Computed values

| compound | symmetry | case | functional | remark | diffusion activation energy at the equilibrium vacancy concentration under Ir-rich conditions [eV] | diffusion activation energy at the equilibrium vacancy concentration under O-rich conditions [eV] |
|---|---|---|---|---|---|---|
| IrO2 | P4_2/mnm, #136 | Si diffusion via vacancies, on Ir's site, paired with a vacancy of Ir, rich limits set by the pure elements or spontaneous vacancies, ignoring other compounds | RPBE on r2SCAN geometries | the same calculation in r2SCAN missed its lab check; diffusion in real samples may be far faster | 5.85 | 4.02 |